Computed values

With DFT-r2SCAN, we obtain for K$_2$Y(CO$_3$)(PO$_4$) [P2$_1$/m, monoclinic] an effective hole mass along a direction tilted 19° from the c axis of 43 m₀. Calculations on Na₃Pb₂Se₆U [C2/m, monoclinic] with r2SCAN+rVV10 yield an effective mass of holes at 3° to the a-axis of 0.58 m₀, a hole mass along the b-axis of 0.62 m₀ and a hole effective mass at 3° from the normal to the ab plane of 4.7 m₀. With r2SCAN+rVV10, we obtain for Tl$_2$Ce$_2$PaS$_6$ [C2/m, monoclinic] an effective mass of holes at 2° to the a-axis of 8.2 m₀ and a hole mass along the b-axis of 8.6 m₀. Calculations on TlAg$_2$PdF$_8$ [Cmmm, orthorhombic] with DFT-r2SCAN yield a hole mass along the b-axis of 1.2 m₀, a hole effective mass along a of 10 m₀ and a hole effective mass along the c axis of 38 m₀.